formula; space group; system; functional; volume [Å³ per atom]
Ca2ZrPdO6 (calcium zirconium palladium oxide); Fm-3m, no. 225; -; DFT (r2SCAN); 12.6
Pb3TeSeI2; Cm, no. 8; -; hybrid DFT (HSE06); 39.5
LaCu4Sn2; I4/mcm; -; DFT (PBEsol); 17.8
intermetallic NbW7; P4/mmm, no. 123; +1.2% strain applied along the [110] axis; DFT (PBEsol); 16.0
CoCu2In3; P-3m1; -; DFT (r2SCAN); 15.9
Mn3Ge (manganese germanide); P63/mmc, no. 194; pressure: 4 GPa; SOGGA; 11.2
MoCl6 (molybdenum chloride); P-31m, no. 162; -; r2SCAN+D3(BJ); 24.6
C20Cl14N4; P-1, no. 2; pressure: 3 GPa; rVV10; 14.6